Simulation summary

PBEsol predicts that a Si_{Al} center in CoAl3 [No. 221] (1 in 24) has a mean density of states in a window of roughly ±0.4 eV centred on E_F of 0.417 states/eV per atom.
PBEsol predicts that MgZn3O4 [Cmc21] has a volume of 11.8 Å^3/atom.
PET-OMAD-S (machine-learned potential) predicts that Ga2Al3B3N8 [No. 6] has a compression modulus of 236 GPa.
PBE predicts that Hf3ZrO8 [Pmm2] has a unit-cell parameter a of 3.608 Å, a b-axis length of 7.214 Å and a cell length c of 5.251 Å.
rev-vdW-DF2 predicts that a sheet of SnGeBi4Te8 [C2/m] (2 layers) has an E_vac − E_VBM of 5.08 eV.
PBE predicts that a neutral V_{W} center in Nb2WCN2 [No. 156] (24-atom cell) has a mean outward NN displacement Δr around the defect of 0.115 Å and a largest displacement magnitude among host-lattice atoms of 0.120 Å.
optB86b-vdW gives SnBiSbTe4 [No. 166] an orientationally averaged effective hole mass (harmonic average) of 0.163 m0.
HSE06 gives anhydrite (CaSO4) [No. 63] a theoretical bandgap energy of 8.11 eV.